{"formula": "Ba3NiGe5 (barium nickel germanide)", "sg": "R32", "xc": "r2SCAN", "heat of formation [eV per atom]": -0.60}
{"formula": "Gd1 N3 Se1", "sg": "Pm-3m", "xc": "r2SCAN", "largest site-resolved magnetic moment [μB]": 6.95, "magnetization [T]": 1.41, "absolute value of the spin polarization at E_F [%]": 6, "FM stabilisation energy against the most favourable competing order [meV per magnetic atom]": 4}